* an extra Sc atom in hydrogenated amorphous silicon carbonitride (SiCN:H) with 39% H, charge +3, mean over cells' lowest sites: DFT (r2SCAN) (remark: the glass is a bond-switching model) q_Bader(Sc) 1.94 e, total spin magnetic moment 0 μB
* one scandium atom on a suspended hexagonal BN single layer with a four-atom nanopore centred on a missing B site, its three neighbours also missing, adsorbed state, relaxed: r²SCAN+rVV10 q_Bader(Sc) 1.48 e, Sc magnetic moment (Hirshfeld) 0.39 μB, total spin magnetic moment 1 μB, distance of closest approach between Sc and B atoms 2.32 Å, distance of closest approach between Sc and N atoms 2.54 Å
* GaP (F-43m), Sc substituting for Ga at the (110) antiphase boundary, after a lateral shift from the ideal structure, charge state 0: r²SCAN (VASP) Bader charge of Sc at the site nearest the fault plane 1.6 e, closest scandium–phosphorus contact at the position nearest the plane of the fault 2.495 Å, Sc off-site displacement (site nearest the fault plane) 0.25 Å, Bader charge of Sc far from the fault 1.7 e, shortest Sc–P bond length far from the fault 2.513 Å, off-center displacement of Sc far from the fault 0.00 Å
* Ru (P6_3/mmc), Ru-site Sc at the energy barrier top for 1/3[1-100] shear on (0001): DFT (r2SCAN) Bader charge of Sc at the site nearest the fault plane 1.52 e, nearest-neighbor distance of Sc on the site nearest the fault plane 2.671 Å, Bader charge of Sc far from the fault 1.49 e, Sc nearest-neighbour distance far from the fault plane 2.704 Å, relaxation volume far from the fault 4.8 Å^3
* Sc adatom on free-standing monovacancy graphene (one C atom missing), adsorbed state, relaxed: r²SCAN+rVV10 q_Bader(Sc) 1.55 e, distance of closest approach between Sc and C atoms 2.06 Å
* cubic Sc2O3 (Ia-3), vacancy of O, charge +2, atom: Sc with 5 O at 1.96 to 2.09 Å, 2.3 Å from the defect: DFT (r2SCAN) net Bader charge on Sc in the ground state 2.03 e, Δq_Bader(Sc) relative to the pristine bulk -0.05 e
* AlN (P6_3mc), Sc replacing Al at the I2 fault, (0001) plane,, charge state 0: DFT (r2SCAN) Bader charge of Sc at the site nearest the fault plane 1.87 e, nearest-neighbor distance of Sc on the site nearest the fault plane 2.041 Å, Bader charge of Sc far from the fault 1.88 e, Sc nearest-neighbour distance far from the fault plane 2.04 Å, relaxation volume far from the fault 7.1 Å^3